{"formula": "YZrBi", "sg": "I4/mmm", "case": "compare: mixture", "xc": "RPBE", "volume in RPBE [Å³ per atom]": 27.39, "formation energy in RPBE [eV per atom]": -0.548, "largest moment on an atom in RPBE [μB]": 0.00}
{"formula": "YFe4Al8", "sg": "I4/mmm", "case": "(100) surface", "xc": "RPBE", "adsorption energy of H by RPBE [eV]": -0.53, "adsorption energy of OH by RPBE [eV]": -1.04, "adsorption energy of H less that of OH by RPBE [eV]": 0.51}